r2SCAN predicts that BaCoTe3 in P21/c has a volume per atom of 32.2 Å³/atom. r2SCAN gives BaSrYTaO6 in No. 7 a volume per atom of 14.6 Å³/atom. r2SCAN+U+rVV10 gives TiSbO2 in No. 15 a volume per atom of 16.2 Å³/atom. r2SCAN gives Hf3TiN2 in No. 38 a volume per atom of 14.6 Å³/atom. r2SCAN gives Ta27Os18C26 in No. 143 a volume per atom of 12.0 Å³/atom. r2SCAN+U gives MgSc2O4 in No. 91 a volume per atom of 11.9 Å³/atom. r2SCAN gives MnFe in No. 59 a volume per atom of 12.6 Å³/atom. r2SCAN+rVV10 gives In2SnO5 in No. 2 (no spin) a volume per atom of 12.5 Å³/atom. r2SCAN gives Ti4Cu8Al3Sb in Pm-3m a volume per atom of 13.8 Å³/atom. r2SCAN predicts that Pt2VGa in No. 139 has a volume per atom of 14.6 Å³/atom. r2SCAN gives Nb8C in C2/m (no spin) a volume per atom of 16.7 Å³/atom. r2SCAN predicts that Mn3Al in No. 139 has a volume per atom of 13.4 Å³/atom.